Simulation summary

orthorhombic Ag<sub>2</sub>AlF<sub>5</sub> (Immm) by DFT-r2SCAN => average electron effective mass 0.57 m0
orthorhombic ScGaAlN<sub>3</sub> (Imm2) by DFT-PBEsol => average electron effective mass 0.48 m0
KLa2TaS4O2 (P-1) by r2SCAN+D3(BJ)-ATM => average electron effective mass 0.77 m0
rhombohedral KLi<sub>2</sub>P (R-3m) by TASK => average electron effective mass 0.38 m0
Cd3SSeTe (Imm2, #44) by mTASK => average electron effective mass 0.16 m0
MgCdZn2Te4 (R3m) by DFT-PBEsol => average electron effective mass 0.09 m0
monoclinic AlInPSb (Cm) by r2SCAN+SOC (remark: doubtful) => average electron effective mass 0.15 m0
monoclinic Sr<sub>5</sub>Se<sub>2</sub>S<sub>2</sub>Te (Cm) by DFT-r2SCAN (remark: doubtful) => average electron effective mass 0.40 m0
monoclinic Cs<sub>2</sub>PbZn<sub>2</sub>Se<sub>3</sub>S (Cm) by PBEsol+D3(BJ) => average electron effective mass 0.48 m0
monoclinic MgCd<sub>2</sub>SbClI<sub>2</sub> (Pm) by DFT-r2SCAN => average electron effective mass 0.24 m0
Cs6OTe2 (Fm-3m) by DFT-PBEsol => average electron effective mass 0.30 m0
orthorhombic KTlCu<sub>2</sub>Cl<sub>4</sub> (I222) by DFT-r2SCAN => average electron effective mass 4.83 m0
CdBeGeS3O (P1) by DFT-PBEsol => average electron effective mass 0.24 m0
orthorhombic Al<sub>6</sub>P<sub>5</sub>As (C222) by WC => average electron effective mass 0.31 m0
rhombohedral GaAl<sub>4</sub>As<sub>3</sub>P<sub>2</sub> (R3m) by DFT-PBEsol => average electron effective mass 0.32 m0
half-Heusler TiIrAs (F-43m) by DFT-HSE06 => average electron effective mass 0.32 m0
ZnCdSn3O8 (Cm) by AM05 => average electron effective mass 0.23 m0
orthorhombic Rb<sub>4</sub>HCl<sub>3</sub> (Cmmm) by TASK => average electron effective mass 0.95 m0
InGa3SbAs3 (Amm2) by DFT-HSE06 => average electron effective mass 0.04 m0
monoclinic V<sub>2</sub>CdCl<sub>6</sub> (C2/m) by DFT-PBEsol (remark: not the ground state) => average electron effective mass 0.54 m0
KScIn2I5Cl (P1) by DFT-r2SCAN (remark: doubtful) => average electron effective mass 2.63 m0
CuAgCdSiTe4 (I-4) by DFT-PBEsol (remark: doubtful: the gap is so narrow that the bands may be inverted) => average electron effective mass 0.04 m0
tetragonal NaMg<sub>4</sub>SbBi<sub>2</sub> (P4/mmm) by DFT-r2SCAN (remark: doubtful) => average electron effective mass 0.37 m0
monoclinic BaLa<sub>2</sub>TiO<sub>6</sub> (C2/m) by DFT-r2SCAN => average electron effective mass 1.40 m0
tetragonal MgGeN<sub>2</sub> (I-42d) by SG4 => average electron effective mass 0.23 m0
tetragonal GePtO<sub>4</sub> (I4<sub>1</sub>md) by DFT-PBEsol => average electron effective mass 0.44 m0
cubic ordered SrS<sub>0.75</sub>Se<sub>0.25</sub> (Pm-3m) by EV93 => average electron effective mass 0.45 m0
rhombohedral As<sub>2</sub>SSe<sub>2</sub> (R-3m) by r2SCAN+D3(BJ) => average electron effective mass 0.15 m0
Na2YAsO4 (P2/m) by WC => average electron effective mass 0.45 m0
monoclinic CsK<sub>3</sub>Au<sub>2</sub>Bi<sub>2</sub> (Pm) by DFT-r2SCAN => average electron effective mass 0.29 m0
Cs3ClBr2 (P-3m1) by WC => average electron effective mass 0.38 m0
monoclinic Mg<sub>2</sub>Cd<sub>2</sub>TeS<sub>3</sub> (Cm) by DFT-HSE06 => average electron effective mass 0.21 m0